hydroxylated monoclinic ZrO₂(-111) surface (4.5 bridging OH/nm²), surface Zr atom (bonded to 6 O, and to N of the adsorbate; 1.4 Å below the adsorbate-free surface's top heavy atom; one of 2 alike) beside intact adsorbed Ti(NMe2)4, coverage 0.75 per nm² | r2SCAN ΔSCF on r2SCAN+rVV10 geometries (remark: its lab check passed, but had no case like this; its calibration, in a metal, may not carry over; a bond of the surface opens; less sure for a transition metal in a compound) | Zr 3d5/2 core-level binding energy (CLBE, from the surface's pre-adsorption vacuum level, aligned to one measured peak): 185.82 eV
P63mc AlN containing 1.3×10²¹ cm⁻³ of In_Al substitutional defects (2.78% of Al sites), periodic array of neutral dopants, at the undoped r2SCAN lattice, no spin-orbit coupling | HSE06 on r2SCAN geometries (remark: not checked against measurements) | energy shift of the top of the valence band on doping, with the cores of the host atoms lined up: 0.010 eV | spectral weight retained by the valence band edge: 93 % | In-projected weight of the valence-band edge: 2.0 % | host-core-aligned shift of the conduction band minimum (CBM) with doping: -0.192 eV | unfolded weight at the conduction band edge Ec: 95 % | In character of the CBM: 8.9 %
dissociation step AlH(CH₃)₂(ad) → AlH(CH₃)(ad) + CH₃(ad) on Al/Sc-terminated Al₃Sc(111) precovered with 10.3 × 10¹⁴ Sc atoms/cm², 1.16 nm² cell | optB88-vdW//rev-vdW-DF2 (remark: the same calculation in rev-vdW-DF2 missed its lab check on clean surfaces' barriers; the program warned about an electronic state; further bonds break past the saddle) | Ea,app (from the gas-phase reactant): -2.49 eV
reaction of adsorbed Ti(CH₃)Cl₃ with adsorbed SiH₃ to adsorbed Ti(CH₃)Cl₂ and adsorbed SiH₃Cl on Si/Ti-terminated C54-TiSi₂(131) (axes a < b < c) | r2SCAN+rVV10//rev-vdW-DF2 (remark: this method puts whole depositions too far uphill) | ΔE_rxn (species adsorbed separately): 0.25 eV
the aqueous reaction HBr + AlCl2(SbH2)(H2O) → AlBrCl2(H2O) + SbH3, undissociated molecules at 1 mol/L in pure water, no explicit solvent | r2SCAN-D4/SMD//B3LYP-D4 (remark: checked against only a few measurements) | G(products) − G(reactants) at 25 °C: -109.5 kJ/mol
amorphous indium gallium zinc oxide with an atomic ratio of In:Ga:Zn = 1:4:1, O atom (of a hydroxyl; neighbours Ga at 1.96 Å (which has 6 O), Zn at 2.01 Å (4 O), Ga at 2.13 Å (5 O); H at 0.983 Å; 0.98 Å from the defect) at interstitial H (charge -1; as a hydroxyl; nearest metals Zn at 2.4 Å, Ga at 2.4 Å, Ga at 2.4 Å, Ga at 2.5 Å and Ga at 2.7 Å) | r2SCAN (remark: not checked against measurements; a learned potential made the glass; metals trap two of the electrons, and in HSE06 such forms are almost never as stable as charge +1; includes a lasting rearrangement of the glass; without the cell's charged background, about 0.2 eV higher per unit of positive charge; with the core hole its sign may differ) | O 1s BE shift (initial state only) vs. mean O BE of the defect-free film: 0.17 eV | initial-state contribution to the O 1s binding energy shift, referenced to the same atom with no defect present: -0.58 eV
cubic Y₂O₃ [Ia-3, No. 206], germanium dopant on an yttrium site (Ge_Y), charge 0, spin 1/2, on the Y site with 6 O at a mean 2.28 Å, about C3 symmetry, nucleus: Ge with 3 O at 1.89 Å, part of the defect and with the most spin | DD-PBE0 on HSE06 geometries (remark: this charge is never the stable one) | germanium-73 quadrupole coupling constant (QCC): 5.64 MHz | N↑ − N↓ in the atom's Voronoi cell: 0.476 electrons
gaseous Mo(OOH)Br3 | ωB97X-D3(BJ) | magnitude of the dipole moment: 2.85 D
sapphire (Al₂O₃), tantalum at an interstitial site (Taᵢ), charge 0, spin 1/2, about C1 symmetry, nucleus: Al with 5 O at 1.84 to 2.09 Å, 2.58 Å from the atom with the most spin | r2SCAN on HSE06 geometries (remark: the isotropic part lacks core polarization) | ²⁷Al isotropic hyperfine coupling constant: -103 MHz | axial part b of the aluminum-27 hyperfine interaction (A∥ = A_iso + 2b): -1.99 MHz
amorphous indium gallium zinc oxide with an atomic ratio of In:Ga:Zn = 5:1:3, In atom (bonded to 6 O at 2.09 to 2.42 Å), defect-free, quenched sample 5 | r2SCAN (remark: such values missed their lab check, which had only other elements; a learned potential made the glass) | ¹¹⁵In quadrupole coupling C_Q (eQV_zz/h): -231 MHz | quadrupole asymmetry parameter η: 0.66
amorphous In-Ga oxide (In:Ga = 1:5), In atom (bonded to 5 O; 2.72 Å from the defect) at an O vacancy holding two H (charge +2; as one H on metal and a hydroxyl; the missing O was bonded to 3 Ga; nearest metals Ga at 1.9 Å, Ga at 2.2 Å, Ga at 2.3 Å, In at 3.5 Å and Ga at 3.7 Å) | r2SCAN (remark: such values missed their lab check, which had only other elements; a learned potential made the glass) | ¹¹⁵In quadrupole coupling C_Q (eQV_zz/h): 247 MHz | quadrupole asymmetry parameter η: 0.12
Hf(CH₃O)(CH₃)* → Hf(CH₃O)* + CH₃* on Hf/N-terminated HfN(100) | harmonic transition-state theory on rev-vdW-DF2 (remark: this method missed its lab check on barriers) | lg(k_fwd/s⁻¹) at 200 °C: -2.9 | lg(k_fwd/s⁻¹) at 300 °C: -0.1 | lg(k_fwd/s⁻¹) at 400 °C: 1.8 | common logarithm of the rate constant of the back reaction in s⁻¹ per site, at 300 °C and unit coverages: 8.1
interstitial H in amorphous In-Mg oxide (In:Mg = 5:1), 145-atom sample no. 6, Fermi level at the conduction band minimum, against ½H2 | HSE06 (relaxed in HSE06) (remark: a learned potential made the glass; not checked against measurements; the trap may ionise in a larger cell; includes a lasting rearrangement of the glass) | formation energy of the charge -1 defect at its most stable site as an OH group with two electrons trapped alongside: 0.34 eV
Si(100)-(2×1):F with F–Si–Si–F dimers, N atom (in C8H24N4Ta; bonded to 2 C and Ta; N-C 1.45 Å, N-Ta 2.00 Å; one of 2 alike) of reacted Ta(NMe2)5 (split into C8H24FN4Ta (with F from the slab, with no bond to the surface) and C2H6N (on Si)), coverage 0.85 per nm² | PBEsol ΔSCF on r2SCAN+rVV10 geometries (remark: its lab check passed, but had no case like this; other products may be lower) | N 1s core-level binding energy (CLBE, from the surface's pre-adsorption vacuum level, aligned to one measured peak): 403.81 eV
InP [F-43m, No. 216], ordered substitutional alloy with B occupying 1/8 of the In sites, neutral In7BP8 cell of symmetry F-43m, in tension along [111], other stresses relaxed | RPBE (remark: not checked against measurements; the structure may change to another form before the highest stress; earlier instabilities weren't tested) | ε_eng at peak tensile stress: 19.7 % | ideal tensile strength change (σ_alloy − σ_host)/σ_host: -16.1 %
the reaction SiH4* → SiH3* + H* on Si-terminated MnP-type RhSi(011) (axes b < a < c) precovered with 4.4 PF3 per nm², 1.58 nm² cell | harmonic transition-state theory on rev-vdW-DF2 (remark: this method missed its lab check on clean surfaces' barriers; no saddle was found on the path) | common logarithm of the rate constant of the back reaction in s⁻¹ per site, at 300 °C and unit coverages: 10.1
SiH₃CH₃* on NbSi₂(10-12) (Si-terminated) with 9.1 Cl per nm² pre-adsorbed, 1.53 nm² cell | rev-vdW-DF2 (remark: the surface itself rearranges; an adsorbed state may be short-lived; the layer has a lower arrangement that the search missed; the search may have missed a lower arrangement of the layer; may include a further rebuilding of the surface) | net charge of the adsorbed species by Bader analysis: 0.01 e | change in work function due to adsorption: -0.07 eV | highest harmonic wavenumber of the adsorbate: 3028 cm-1
amorphous indium gallium zinc oxide with an atomic ratio of In:Ga:Zn = 1:3:2, O atom (bonded to 2 Ga and 2 Zn at 1.83 to 2.24 Å), defect-free, quenched sample 8 | HSE06 on r2SCAN geometries (remark: such values missed their lab check; a learned potential made the glass) | C_Q(¹⁷O): 2.80 MHz
monoclinic HfO2 [P21/c], N on O's site next to N on O's site, on the O site with 3 Hf neighbours at a mean 2.08 Å and the O site with 3 Hf neighbours at a mean 2.08 Å, net spin 1 μB at charge +3 and 2 μB at charge +2, in a metastable form at charge +3 | HSE06 (remark: it has rearranged away from the named sites; the spin is unsure; such values missed their lab check) | reorganization energy in charge state +3, from the optimized geometry of charge state +2: 1.31 eV | dimensionless Huang–Rhys coupling constant S for the defect relaxing in charge state +3 from its charge +2 geometry: 33 | effective phonon energy at charge +3, +3/+2 configuration coordinate: 34 meV | reorganization energy in charge state +2, from the optimized geometry of charge state +3: 1.37 eV | dimensionless Huang–Rhys coupling constant S for the defect relaxing in charge state +2 from its charge +3 geometry: 35 | effective phonon energy at charge +2, +3/+2 configuration coordinate: 35 meV
α-cristobalite SiO₂(101) slab bearing 4.9 single silanols (≡Si-OH) per square nanometer of surface, band of the antisymmetric Ti-Cl stretch of Cl bonded to Ti (mixed with the bend of OH bonded to Hf and Ti; skeletal bend at Ti bonded to three Cl and two O; the lower in wavenumber of 2 such; one mode per cell) at the reacting site after the step Hf-O-H* + TiCl4 → Hf-O-TiCl3* + HCl (earlier: HfCl4 binds at O-H and loses Cl as HCl, then H2O replaces the grafted group's Cl with OH, releasing HCl (three times)), 1.6 nm² cell | r2SCAN+rVV10 (remark: not checked against measurements; the product may have lower forms) | infrared intensity per cell for polarization perpendicular to the surface: 0.1 km/mol
Br-covered Al(100) at a coverage of 12.6 Br atoms/nm², starting from the clean surface, reaction HBr(g) → Br(surface) + 1/2 H2(g), 1.27 nm² cell | rev-vdW-DF2//r2SCAN+rVV10 (remark: r2SCAN+rVV10 missed its lab check; a rebuilt layer, which a real surface needn't reach) | integral reaction energy at this coverage, averaged from zero coverage: -1.34 eV
amorphous indium gallium zinc oxide with an atomic ratio of In:Ga:Zn = 1:1:2, O atom (bonded to 1 In, 1 Ga and 1 Zn; to 2 In, 1 Ga and 1 Zn without the defect; 3.69 Å from the defect) at an O vacancy holding two H (charge 0; as two H on metals; the missing O was bonded to 2 In and 2 Zn; nearest metals Zn at 1.8 Å, In at 2.2 Å, In at 2.4 Å, Zn at 2.6 Å and Ga at 3.3 Å) | LAK on r2SCAN geometries (remark: such values missed their lab check; a learned potential made the glass) | C_Q(¹⁷O): 3.40 MHz
aqueous [Fe(C₂H₃O₂)(OH)(H₂O)₄] complex, octahedral, quintet, ligand bound by 1 carboxyl O; ligand, in any protonation state: acetate | B3LYP-D4/C-PCM with no outer waters | highest harmonic frequency: 3836 cm-1
a shorted capacitor of polar (Pca21) Hf0.5Zr0.5O2 (001) between RuAl(110) electrodes, 8 cation planes thick, ordered alloy, CsCl-type RuAl strained to fit the film, abrupt single-domain model, polarization counted from cubic fluorite, with 1 O removed for each outermost cation at its top interface, polarized toward the top interface | RPBE on r2SCAN+rVV10 geometries (remark: not checked against measurements; includes any change in the interface's reconstruction) | reduction energy of the stoichiometric interface (relative to O₂ at 0 K, uncorrected): 3.40 eV per O removed